| Crystal | Symmetry | Case | Functional | Remark | Result |
|---|---|---|---|---|---|
| Si0.5Ge0.5(001)-(2×1) with all other surface sites capped by H | - | band of the umbrella of SiH3 bonded to Si (2 modes per cell) at the reacting site after the step Si2H6(g) → SiH3* + SiH3* (at the two atoms of one dimer (bare Si and bare Si)), A_cell = 2.5 nm² | GGA-PBEsol | the product may have lower forms | harmonic wavenumber (intensity-weighted mean) 804 cm-1 |
| reaction C5H6* → C5H5* + H* on the Ni(111) surface | - | - | r²SCAN+rVV10//rev-vdW-DF2 | not checked against measurements | reaction energy (each species adsorbed separately) -0.73 eV |
| indium gallium zinc oxide (InGaZnO4) | P2/m, #10 | O-H pair (O_i–H_i), Ga and Zn ordered in rows, charge 0, spin 1/2, about C1 symmetry, nucleus: In with 6 O at 2.16 to 2.24 Å, 5.07 Å from the atom with the most spin | r²SCAN on HSE06 geometries | this charge is never the stable one | quadrupole coupling eQVzz/h of ¹¹⁵In 189 MHz; net spin on the atom (in its Voronoi cell) 0.000 electrons |
| pyrrole adsorbed on a free monolayer of MoS2 | - | adsorbed without dissociation, 0.72/nm² | HSE06-D3//r²SCAN+rVV10 | not checked against measurements | adsorption energy (negative if bound) -0.62 eV |
| H + Ti(CH3)Cl3 → HCl + Ti(CH3)Cl2 (abstraction, gas phase) | - | - | ωB97X-D3(BJ) | - | Hirshfeld charge on the Ti in the first product 0.52 e; H-Cl distance (new bond in the second product) 1.28 Å; H-Cl Mayer bond order (new bond in the second product) 0.99 |
| amorphous 2:1:2 indium-gallium-zinc oxide | - | O atom (of a hydroxyl; neighbours Zn at 2.11 Å (which has 4 O), In at 2.28 Å (5 O), In at 2.46 Å (5 O); H at 0.985 Å; 0.99 Å from the defect) at an O vacancy holding two H (charge +2; as one H on metal and a hydroxyl; the missing O was bonded to 1 In, 1 Ga and 2 Zn; nearest metals Zn at 1.8 Å, Zn at 2.0 Å, Ga at 2.2 Å, In at 2.9 Å and Zn at 3.3 Å) | r²SCAN | such values missed their lab check; a learned potential made the glass | quadrupole coupling C_Q of ¹⁷O -4.69 MHz; field-gradient asymmetry η 0.49 |
| zinc-blende GaP | F-43m, #216 | Sb-for-Ga substitution (Sb_Ga), neutral point defects, number density 1·10²⁰ cm⁻³ | r²SCAN + T-matrix and Boltzmann transport | this method missed its lab check; its structure depends on the supercell's size | mean phonon-defect scattering rate from the force-constant change alone (0.5 THz) 0.24 ns⁻¹; mean phonon-defect scattering rate from the force-constant change alone (1 THz) 10 ns⁻¹; mean phonon-defect scattering rate from the force-constant change alone (1.5 THz) 140 ns⁻¹; mean phonon-defect scattering rate from the force-constant change alone (2 THz) 190 ns⁻¹; mean phonon-defect scattering rate from the force-constant change alone (3 THz) 75 ns⁻¹ |
| fluorinated α-Al2O3(0001), with 10.2 F per nm² | - | ligand transfer F* + Al(CH3)3 → CH3* + AlF(CH3)2, which hands CH3 to a top Al atom (originally bonded to 2 O and 2 F), 1.37 nm² cell | r²SCAN+rVV10 | not checked against measurements; the starting site has a lower form | adsorption energy before reaction (negative if bound) -1.50 eV; reaction energy (from the separated reactants to the separated products) -0.43 eV; reaction energy (from the separated reactants to the adsorbed products, before desorption) -1.65 eV; desorption energy of the gaseous product 1.21 eV |
| rutile TiO2–ZrO2 with (101) superlattice ordering | - | repeated bilayer of 1 and 1 cation planes, free of stress, monoclinic space group Pc | r²SCAN+rVV10 | not checked against measurements | share of O in the valence band edge 0.99; share of Ti in the conduction band edge 0.83; share of Zr in the conduction band edge 0.10; share of O in the conduction band edge 0.07 |
| W at the Ir(111)/α-quartz SiO2(0001) coincidence interface with O-terminated SiO2 | - | substituting on the most compressed Ir site, one solute atom per 0.83 nm², matched at 13:4 surface cells, rotated by 13.9°, SiO2 strained by -0.4% and -0.4% | r²SCAN | not checked against measurements; an idealized interface, with no sites tried inside the SiO2; the partner has distorted | segregation energy from a substitutional site in bulk Ir (negative if bound) -0.82 eV |
| antiparallel bilayer of GaS on H-MoTe2 in AbA BaaB stacking | - | sites labeled bottom to top, uppercase for anions and lowercase for cations, strained to the same lattice parameter | r²SCAN+rVV10 | not checked against measurements | interlayer spacing between the facing atomic planes 3.416 Å; electrostatic potential step (vacuum above minus below) 26.6 mV; interlayer shear mode of rigid layers 15.1 cm-1; interlayer breathing mode of rigid layers 27.3 cm-1; electron transfer from the lower layer to the upper -0.15 ×10¹² cm⁻² |
| AlClI adsorbed on Al/Co-terminated CoAl(110) | - | - | rev-vdW-DF2 | a bond is so stretched that an adsorbate may be little more than its pieces; some starts fell apart, so it may be short-lived | shortest bond from adsorbate Al to surface Co 2.23 Å; shortest bond from adsorbate Al to surface Al 2.81 Å; shortest bond from adsorbate I to surface Co 2.57 Å; shortest bond from adsorbate I to surface Al 3.04 Å; Al-Cl bond length within the adsorbate 2.11 Å |
| gas-phase reaction Li(NEtMe) → Li + NEtMe | - | - | CCSD(T)//PBE0-D3(BJ) | not checked against measurements | bond dissociation enthalpy at 298 K 250.2 kJ/mol |
| amorphous silicon oxycarbide with 9% C and no H (modelled as Si42C10O64) | - | reaction Si-C + H2O → Si-OH + H-C of one molecule with one Si-C bond, at one 1.98 Å bond picked for a low product, with the attacked Si bonded to 3 O and 1 C, and the leaving C to 4 Si at angles of 108°, 108° and 120° to the bond | r²SCAN+rVV10 | the glass is a bond-switching model; the highest of 3 saddles; rough, as the saddle's unstable mode wasn't resolved; a higher saddle may lie on the way | zero-point correction to the transition-state energy (relative to the free gas and the empty glass) 0.13 eV |
| HfO2 | Pca21 | Pb on Hf's site | r²SCAN | - | distance from the Pb atom to its nearest neighbour, O (charge 0) 2.09 Å; displacement of the Pb atom from the lattice site (charge 0) 0.05 Å; distance from the Pb atom to its nearest neighbour, O (charge -2) 2.25 Å; displacement of the Pb atom from the lattice site (charge -2) 0.13 Å |
| P at the Σ11(332)[1-10] STGB in bcc Mo | - | solute in interstitial positions, 4.3 per nm² of boundary area | r²SCAN | the solute changed the boundary's structure | shortest P-Mo distance 2.28 Å; Bader charge of the P solute -1.11 e; expansion normal to the boundary, relative to the clean one 0.51 Å |
| Mg single atom + V_Se(top) in free-standing 1T-HfSe2 monolayer | - | relaxed adsorption geometry, approach from above | r²SCAN+rVV10 | - | Bader charge of Mg 0.90 e; shortest Mg-Se distance 2.75 Å; shortest Mg-Hf distance 3.06 Å |
| otherwise hydrogen-terminated Ge(001) 2x1 surface | - | reaction SiCl4(g) → SiCl3* + Cl* (dissociative adsorption) at the two atoms of one dimer (bare Ge and bare Ge), lateral cell area of 2.56 nm² | r²SCAN+rVV10 | - | length of the new Si-Ge bond in the product 2.37 Å; length of the new Cl-Ge bond in the product 2.19 Å |
| gas-phase dissociative electron attachment e⁻ + WCp(CO)(NO) → WCp(CO)⁻ + NO | - | - | B2GP-PLYP-D3(BJ)//ωB97X-D3(BJ) | not checked against measurements; a ground state's spin is unsure | thermochemical threshold energy at 0 K 3.26 eV |
| slab model of the orthorhombic Pca21 Hf0.5Zr0.5O2 (111) surface (free-standing, 5 cation layers) | - | polar axis along c, alternating Hf and Zr planes, 2 OH⁻ adsorbed on the positive surface and 2 H⁺ on the negative surface per 45 Å² cell | r²SCAN+rVV10 | not checked against measurements; it may have no barrier to the lower form; sensitive to the arrangement of H; only metastable | vacuum level at the polarization's positive face minus that at its negative face 0.28 eV; change in ionisation energy from the bare film (from the bulk band edge, mean of both faces) -1.69 eV |
| diamond cubic Si | Fd-3m, #227 | N-B pair (N_Si–B_Si), q = -1, C3v | HSE06 at r²SCAN's lattice | - | mean distance from N to 3 Si neighbours (for the defect's N, 64-site cell, one k-point) 1.841 Å; mean distance from B to 3 Si neighbours (for the defect's B, 64-site cell, one k-point) 2.017 Å |
| a 5-layer stack of WS2 in AbA BaB AcA CbC BcB stacking | - | sites lettered from the bottom, anions in capitals | HSE06 on r²SCAN+rVV10 geometries | not checked against measurements | valence band maximum relative to the vacuum above (at Γ) -5.566 eV; share of the valence band maximum on layer 1 from the bottom 2 %; share of the valence band maximum on layer 2 from the bottom 14 %; share of the valence band maximum on layer 3 from the bottom 36 %; share of the valence band maximum on layer 4 from the bottom 38 %; share of the valence band maximum on layer 5 from the bottom 10 % |
| shorted FeCAP made of (001)-oriented Pca21 ZrO2 and (0001)-oriented, nitrogen-terminated WN electrodes | - | t_FE = 8 cation layers, WN (NiAs type) strained to the FE, abrupt interfaces, single domain, P referenced to Fm-3m fluorite | LDA on r²SCAN+rVV10 geometries | the same calculation in HSE06 missed its lab check; the electrode is strained by up to 6.8%; an electrode reconstructed | electron barrier (interface that the polarization points away from) 1.06 eV; electron barrier (interface that the polarization points toward) 2.58 eV; hole barrier (interface that the polarization points away from) 2.77 eV; hole barrier (interface that the polarization points toward) 1.26 eV |
| aqueous conversion of [Cu(C2H3N3)(H2O)2]⁺ (distorted T-shaped, singlet, ligand bound by 1 ring N, protonated at ring N) to [Cu(C2H3N3)(H2O)2]⁺ (T-shaped, singlet, ligand bound by 1 ring N, protonated at ring N) | - | ligand, in any protonation state: 1,2,4-triazole | PBE0-D3(BJ)/SMD//B3LYP-D4 with no outer waters | not checked against measurements | standard Gibbs energy change at 25 °C 4.5 kJ/mol |